When cubic CsAsCl$_{6}$ (F$\bar{4}$3m) (using the CsVCl$_{6}$ cell parameters) is calculated with DFT (r2SCAN), the Hill-averaged shear modulus G$_{H}$ is 2.95 GPa, the VRH Young's modulus is 7.88 GPa, the elastic stiffness c11 is 10.02 GPa, the elastic stiffness c12 is 6.87 GPa and the elastic stiffness c44 is 4.48 GPa. We ran PET-OMat-S (machine-learned potential) on rhombohedral Nb$_{3}$Cr$_{3}$Ge$_{2}$ (R32) and found that its Hill-averaged shear modulus G$_{H}$ is 76.81 GPa, its VRH Young's modulus is 202.4 GPa, its elastic stiffness c11 is 287.2 GPa, its elastic stiffness c12 is 142.3 GPa, its elastic stiffness c13 is 130.4 GPa and its elastic stiffness c33 is 286.3 GPa. In experiments on ZnSnAs2 (I-42d), the Young's modulus is 98 GPa. We ran PET-OMAD-S (machine-learned potential) on orthorhombic ZnSnAs$_{2}$ (Amm2) and found that its Hill-averaged shear modulus G$_{H}$ is 26.70 GPa, its VRH Young's modulus is 69.09 GPa, its highest phonon frequency at q = 0 for the cell used in the calculation is 259.9 cm-1, its energy relative to the I$\bar{4}$2d ordering is 35.45 meV per atom, its Poisson's ratio ν$_{H}$ in the Hill approximation is 0.294 and its longitudinal wave velocity of the polycrystalline aggregate is 4.066 km/s. We ran PET-OMat-S (machine-learned potential) on tetragonal TaCoAl$_{5}$ (P4/mmm) and found that its Hill-averaged shear modulus G$_{H}$ is 69.10 GPa, its VRH Young's modulus is 173.3 GPa, its elastic stiffness c11 is 198.7 GPa, its elastic stiffness c12 is 70.30 GPa, its elastic stiffness c13 is 73.56 GPa and its elastic stiffness c33 is 229.0 GPa.